a-Ga-Zn-O (cation ratio Ga:Zn = 5:1), O atom (of a hydroxyl; neighbours Ga at 1.88 Å (which has 5 O), Zn at 2.20 Å (5 O); H at 0.964 Å; 0.96 Å from the defect) at interstitial H (charge -1; as a hydroxyl; nearest metals Ga at 2.6 Å, Zn at 2.7 Å, Ga at 3.1 Å, Ga at 3.2 Å and Ga at 3.3 Å) by LAK ΔSCF on r²SCAN geometries (remark: a learned potential made the glass; metals trap two of the electrons, and in HSE06 such forms are almost never as stable as charge +1; includes a lasting rearrangement of the glass; without the cell's charged background, about 0.2 eV higher per unit of positive charge) → core-level O 1s binding-energy shift (relative to its element's mean in the defect-free film) -0.06 eV
a-In-Ga-O (cation ratio In:Ga = 3:1), O atom (of a hydroxyl; neighbours In at 2.14 Å (which has 6 O), In at 2.31 Å (6 O); H at 0.968 Å; 0.97 Å from the defect) at interstitial H (charge -1; as a hydroxyl; nearest metals In at 2.6 Å, Ga at 2.8 Å, Ga at 2.8 Å, In at 2.9 Å and Ga at 3.0 Å) by LAK ΔSCF on r²SCAN geometries (remark: a learned potential made the glass; it may ionize in a larger cell; metals trap two of the electrons, and in HSE06 such forms are almost never as stable as charge +1; without the cell's charged background, about 0.2 eV higher per unit of positive charge) → core-level O 1s binding-energy shift (relative to its element's mean in the defect-free film) 1.22 eV
rutile SnO₂ (P4₂/mnm, no. 136), oxygen-site sulfur, charge 0, atom: O with 3 Sn at 2.03 to 2.10 Å, 2.8 Å from the defect by PBEsol ΔSCF on r²SCAN geometries (remark: such values missed their lab check) → core-level O 1s binding-energy shift (relative to the perfect crystal) -0.21 eV
a-InGaZnO₄ (cooling rate 270 K/ps), O atom (neighbours Ga at 1.95 Å (which has 5 O), Zn at 2.02 Å (5 O), Zn at 2.04 Å (4 O), In at 2.25 Å (5 O)), sample 5, generated by quenching, no defect introduced by LAK ΔSCF on r²SCAN geometries (remark: not checked against measurements; a learned potential made the glass) → core-level O 1s binding-energy shift (relative to its element's mean in the defect-free film) -0.19 eV